Calculated properties

formula  symmetry  case  theory  remark  result
CoCuTe4  P2_1/c, no. 14  -  DFT (PBEsol)  -  formation energy -0.2 eV/atom
Pb2SnTiO6  P4/mmm  -  revPBE  -  theoretical minimum direct band gap 1.878 eV
In4Ga2PAs5  C2, no. 5  +1.5% (001) biaxial strain  DFT (PBE)  -  mean atomic volume 28 A^3/atom
Co7NiSi8  R3, no. 146  -1.5% (0001) biaxial strain  DFT (PBEsol)  -  lattice parameter along the a axis 6.115 Å; lattice parameter c 15.43 Å; ρ_calc 6.938 g/cc; mean NN distance 2.284 Å; shortest Co nearest-neighbour distance 2.272 Å; maximum first-shell Co–neighbour separation r_max 2.732 Å
TaWB2  R-3m, no. 166  -  DFT (PBE)  -  formation energy -0.4 eV/atom
AgBiTa2O7  P4/mmm, no. 123  -  DFT (PBEsol)  -  ρ_calc 8.271 g/cc; mean NN distance 2.097 Å; lattice parameter along the a axis 3.802 Å; lattice parameter c 10.98 Å; average of the 12 shortest interatomic distances from the Bi site 2.674 Å
Cd2BiTaO6  R-3, no. 148  -1% (0001) biaxial strain  DFT (PBE)  doubtful  orientationally averaged effective hole mass (harmonic average) 0.703 m₀
gallium telluride  -  isolated sheet, ε_biax = -1% in plane  DFT (r2SCAN)  -  E_vac − E_CBM 3.7 eV
SnZnTe2  P-6m2  -  rVV10  doubtful: the gap is so narrow that the bands may be inverted  electron effective mass 0.10 m₀
VSSe  P3m1, no. 156  -  DFT (r2SCAN)  doubtful  density of states within about 0.2 eV of the Fermi energy 0.387 states/eV per atom; maximum spin magnetic moment on a single atom 1.006 μ_B
Cs2RbBiF6  Fm-3m, no. 225  +1.6% (001) biaxial strain  PBE0@PBE  -  theoretical bandgap energy 6.9 eV
D022 TaPd3  -  -  DFT (PBEsol)  -  density of states within about 0.2 eV of the Fermi energy 0.354 states/eV per atom; mean magnitude of the group velocity on the Fermi surface 5.329 10⁵ m/s; direction-averaged Drude plasma frequency 4.459 eV; ω_p (basal plane) 4.658 eV; Drude plasma frequency for light polarized along c 4.032 eV; (ρλ)_avg over directions 14.94 10⁻¹⁶ Ω m²